Calculated properties

When TaMoRu3Rh3 (P-6m2) is calculated with PET-OMAD-S (machine-learned potential), the elastic constant C44 is 127.7 GPa, the Poisson's ratio (Hill average) is 0.286, the longitudinal speed of sound in a polycrystal is 5.955 km/s, the transverse speed of sound in a polycrystal is 3.258 km/s and the elastic Debye temperature is 449.2 K. When Ni3Pb (P63/mmc) is calculated with EAM (force field) (remark: doubtful: it relaxed to a cell whose proportions differ from the given one's by over 8%), the elastic constant C44 is 37.21 GPa, the Poisson's ratio (Hill average) is 0.430, the longitudinal speed of sound in a polycrystal is 3.433 km/s, the transverse speed of sound in a polycrystal is 1.204 km/s and the elastic Debye temperature is 159.9 K. We ran PET-OMat-S (machine-learned potential) on ScRh2Pt (P4/mmm) and found that its elastic constant C44 is 120.8 GPa, its Poisson's ratio (Hill average) is 0.283, its longitudinal speed of sound in a polycrystal is 5.057 km/s, its transverse speed of sound in a polycrystal is 2.781 km/s and its elastic Debye temperature is 370.9 K. We ran DFT-PBEsol on Al2Tl2SSe3 (P3m1) and found that its elastic constant C44 is 28.31 GPa, its Poisson's ratio (Hill average) is 0.266, its longitudinal speed of sound in a polycrystal is 3.758 km/s, its transverse speed of sound in a polycrystal is 2.122 km/s and its elastic Debye temperature is 249.4 K. We ran MACE-MPA-0 (machine-learned potential) on Co4PtAl5 (P4/mmm) and found that its elastic constant C44 is 117.2 GPa, its Poisson's ratio (Hill average) is 0.302, its longitudinal speed of sound in a polycrystal is 6.324 km/s, its transverse speed of sound in a polycrystal is 3.366 km/s and its elastic Debye temperature is 486.7 K. We ran PET-OMAD-S (machine-learned potential) on In6GaP2As5 (R3m) and found that its elastic constant C44 is 23.19 GPa, its Poisson's ratio (Hill average) is 0.297, its Vickers hardness (empirical estimate) is 4.055 GPa, its longitudinal speed of sound in a polycrystal is 4.184 km/s, its transverse speed of sound in a polycrystal is 2.247 km/s and its elastic Debye temperature is 250.1 K. We ran PET-MAD-S 1.6 (machine-learned potential) on La2Cu2GeSi (P4mm) and found that its elastic constant C44 is 32.10 GPa, its Poisson's ratio (Hill average) is 0.247, its longitudinal speed of sound in a polycrystal is 3.964 km/s, its transverse speed of sound in a polycrystal is 2.297 km/s and its elastic Debye temperature is 272.9 K. We ran PET-OMat-S (machine-learned potential) on HfPt6Si4 (P-6m2) and found that its elastic constant C44 is 42.11 GPa, its Poisson's ratio (Hill average) is 0.392, its longitudinal speed of sound in a polycrystal is 4.169 km/s, its transverse speed of sound in a polycrystal is 1.758 km/s and its elastic Debye temperature is 237.0 K. When Y2SeS (R3m) is calculated with MACE-MPA-0 (machine-learned potential), the elastic constant C44 is 62.76 GPa, the Poisson's ratio (Hill average) is 0.251, the longitudinal speed of sound in a polycrystal is 5.338 km/s, the transverse speed of sound in a polycrystal is 3.078 km/s and the elastic Debye temperature is 357.4 K. We ran PET-OMAD-S+D3(BJ) (machine-learned potential) on ScAs3Te6 (R3m) and found that its elastic constant C44 is 42.19 GPa and its Poisson's ratio (Hill average) is 0.270. We ran PET-OMat-S (machine-learned potential) on HfZrLiZn (P4mm) and found that its elastic constant C44 is 54.56 GPa, its Poisson's ratio (Hill average) is 0.348, its longitudinal speed of sound in a polycrystal is 3.825 km/s, its transverse speed of sound in a polycrystal is 1.847 km/s and its elastic Debye temperature is 234.4 K. When Al2SiSe (I-42d) is calculated with PET-OMAD-S (machine-learned potential), the elastic constant C44 is 38.37 GPa, the Poisson's ratio (Hill average) is 0.285, the longitudinal speed of sound in a polycrystal is 5.986 km/s, the transverse speed of sound in a polycrystal is 3.283 km/s and the elastic Debye temperature is 381.7 K. We ran PET-MAD-S 1.6 (machine-learned potential) on Mg4LaZn3 (P4/mmm) (remark: doubtful: the cell is unstable against strain in DFT) and found that its elastic constant C44 is 21.77 GPa and its Poisson's ratio (Hill average) is 0.407. We ran DFT-PBEsol on LiTiPtTl (F-43m) and found that its elastic constant C44 is 77.68 GPa, its Poisson's ratio (Hill average) is 0.338, its longitudinal speed of sound in a polycrystal is 4.070 km/s, its transverse speed of sound in a polycrystal is 2.015 km/s and its elastic Debye temperature is 267.2 K. We ran PET-OMat-S (machine-learned potential) on NbAg4 (I4/m) and found that its elastic constant C44 is 44.15 GPa, its highest zone-centre vibration of the computed cell is 172.0 cm⁻¹, its Poisson's ratio (Hill average) is 0.386, its longitudinal speed of sound in a polycrystal is 3.889 km/s, its transverse speed of sound in a polycrystal is 1.675 km/s and its elastic Debye temperature is 215.8 K. When CuTaO3 (R-3c) is calculated with SevenNet-l3i5+D3(BJ) (machine-learned potential), the elastic constant C44 is 60.11 GPa, the Poisson's ratio (Hill average) is 0.388, the longitudinal speed of sound in a polycrystal is 5.769 km/s, the transverse speed of sound in a polycrystal is 2.471 km/s and the elastic Debye temperature is 372.7 K. We ran PET-OMAD-S (machine-learned potential) on MgMoPt6 (P4/mmm) and found that its elastic constant C44 is 115.7 GPa, its Poisson's ratio (Hill average) is 0.314, its longitudinal speed of sound in a polycrystal is 4.481 km/s, its transverse speed of sound in a polycrystal is 2.333 km/s and its elastic Debye temperature is 315.5 K. We ran SevenNet-0 (machine-learned potential) on Na2SiTeO6 (R3) and found that its elastic constant C44 is 21.88 GPa, its Poisson's ratio (Hill average) is 0.295, its longitudinal speed of sound in a polycrystal is 5.852 km/s, its transverse speed of sound in a polycrystal is 3.155 km/s and its elastic Debye temperature is 459.3 K. When Mo2RuNi (I4/mmm) is calculated with PET-OMat-S (machine-learned potential), the elastic constant C44 is 155.6 GPa, the Poisson's ratio (Hill average) is 0.305, the longitudinal speed of sound in a polycrystal is 6.232 km/s, the transverse speed of sound in a polycrystal is 3.300 km/s and the elastic Debye temperature is 456.1 K. We ran PET-OMat-S (machine-learned potential) on Ga6P5Sb (P3m1) and found that its elastic constant C44 is 35.67 GPa, its Poisson's ratio (Hill average) is 0.246, its Vickers hardness (empirical estimate) is 6.151 GPa, its longitudinal speed of sound in a polycrystal is 5.284 km/s, its transverse speed of sound in a polycrystal is 3.069 km/s and its elastic Debye temperature is 360.5 K. When WCu2Ag (P4/mmm) is calculated with PET-MAD-S 1.6 (machine-learned potential), the elastic constant C44 is 96.89 GPa, the Poisson's ratio (Hill average) is 0.334, the longitudinal speed of sound in a polycrystal is 4.428 km/s, the transverse speed of sound in a polycrystal is 2.212 km/s and the elastic Debye temperature is 307.2 K. When LiBiCl6 (P312) is calculated with DFT (LDA), the elastic constant C44 is 8.07 GPa, the Poisson's ratio (Hill average) is 0.397, the longitudinal speed of sound in a polycrystal is 3.371 km/s, the transverse speed of sound in a polycrystal is 1.393 km/s and the elastic Debye temperature is 167.0 K. When SrCaAuP (F-43m) is calculated with N12, the elastic constant C44 is 22.28 GPa, the Poisson's ratio (Hill average) is 0.253, the longitudinal speed of sound in a polycrystal is 3.865 km/s, the transverse speed of sound in a polycrystal is 2.223 km/s and the elastic Debye temperature is 255.7 K. When SrOs2O6 (P-31m) is calculated with DFT-PBEsol, the elastic constant C44 is 38.63 GPa, the highest zone-centre vibration of the computed cell is 657.2 cm⁻¹, the Poisson's ratio (Hill average) is 0.341, the longitudinal speed of sound in a polycrystal is 4.441 km/s, the transverse speed of sound in a polycrystal is 2.183 km/s and the elastic Debye temperature is 303.7 K. We ran PET-OMat-S (machine-learned potential) on Ti5MoSb2 (P-4m2) and found that its elastic constant C44 is 39.54 GPa, its Poisson's ratio (Hill average) is 0.331, its longitudinal speed of sound in a polycrystal is 5.297 km/s, its transverse speed of sound in a polycrystal is 2.660 km/s and its elastic Debye temperature is 343.1 K. We ran rVV10 on Cd2Ga2S5 (P-3m1) and found that its elastic constant C44 is 14.41 GPa and its Poisson's ratio (Hill average) is 0.306. We ran PET-OMAD-S (machine-learned potential) on LaPt2Sn (R-3m) and found that its elastic constant C44 is 19.83 GPa, its Poisson's ratio (Hill average) is 0.367, its longitudinal speed of sound in a polycrystal is 3.376 km/s, its transverse speed of sound in a polycrystal is 1.545 km/s and its elastic Debye temperature is 184.6 K. We ran SevenNet-0 (machine-learned potential) on Pt2PdAl (P4/mbm) (remark: doubtful: it relaxed to a cell whose proportions differ from the given one's by over 8%) and found that its elastic constant C44 is 60.08 GPa, its Poisson's ratio (Hill average) is 0.394, its longitudinal speed of sound in a polycrystal is 4.093 km/s, its transverse speed of sound in a polycrystal is 1.714 km/s and its elastic Debye temperature is 233.6 K. When Pd6Au2CdAg3 (I4mm) is calculated with SevenNet-0 (machine-learned potential), the elastic constant C44 is 48.59 GPa, the Poisson's ratio (Hill average) is 0.407, the longitudinal speed of sound in a polycrystal is 3.639 km/s, the transverse speed of sound in a polycrystal is 1.443 km/s and the elastic Debye temperature is 189.5 K. When MoSiSb (P4/nmm) is calculated with PET-MAD-S 1.6 (machine-learned potential), the elastic constant C44 is 78.88 GPa and the Poisson's ratio (Hill average) is 0.291. When CuPdP (F-43m) is calculated with DFT-PBEsol, the elastic constant C44 is 48.13 GPa, the Drude plasma energy (mean over directions) is 7.507 eV, the resistivity times mean free path, ρλ (mean over directions) is 6.912 10⁻¹⁶ Ω m², the Poisson's ratio (Hill average) is 0.370, the longitudinal speed of sound in a polycrystal is 5.302 km/s and the transverse speed of sound in a polycrystal is 2.409 km/s. We ran PET-MAD-S 1.6 (machine-learned potential) on Ga6P3As2Sb (P-4m2) and found that its elastic constant C44 is 54.08 GPa, its Poisson's ratio (Hill average) is 0.240, its Vickers hardness (empirical estimate) is 6.326 GPa, its longitudinal speed of sound in a polycrystal is 5.034 km/s, its transverse speed of sound in a polycrystal is 2.944 km/s and its elastic Debye temperature is 344.7 K.